Computed values

Calculations on Ta4CoSi in I422 (-0.8% uniaxial strain along [110]) with HSE06 yield an atomic volume of 15.6 A^3/atom.
With r2SCAN, we obtain for ScIn2AuO6 in P-1 a lattice parameter a of 3.306 Å, a cell length b of 5.368 Å, a unit-cell parameter c of 6.960 Å, a density ρ of 7.783 g/cm³ and an average nearest-neighbor distance of 2.061 Å.
Calculations on rhombohedral Sc₂ZrN₂ in No. 166 with r²SCAN+D3(BJ) yield an atomic volume of 14.3 A^3/atom.
Calculations on hexagonal Ti₂TaB₆ in No. 191 with PBEsol+DMFT yield a largest long-lived d-shell local moment in the paramagnetic state of 0.071 μ_B, a maximum short-time (τ = 0) d-shell moment of 1.554 μ_B and a quasiparticle mass enhancement factor m*/m_b of 1.067.
Calculations on tetragonal TiCo₄Cu₃ in No. 139 with PET-OMat-S (machine-learned potential) yield a formation energy from the elements of 0.02 eV/atom.
With optB88-vdW, we obtain for hexagonal MgTi in No. 187 a formation energy from the elements of 0.06 eV/atom.
Calculations on La3GaC in Pm-3m (on the lattice of Gd3GaC) with HSE06 yield a lowest optical phonon frequency at Γ (imaginary shown as negative) of -353.6 cm-1.
With BEEF-vdW, we obtain for monoclinic Cs₂BaCaZnSe₄ in No. 8 ((010) biaxial strain, ε = +2%) an atomic volume of 39.4 A^3/atom.